At the DFT-r2SCAN level, an O atom (bonded to 1 In and 2 Ga at 1.86 to 2.21 Å) in amorphous InGaZnO₄ (a-InGaZnO₄) (pristine, quenched model 1) (remark: such values missed their lab check; a learned potential made the glass) shows a C_Q (e²qQ/h) of ¹⁷O of 4.86 MHz and an asymmetry η_Q of the quadrupole coupling tensor of 0.36.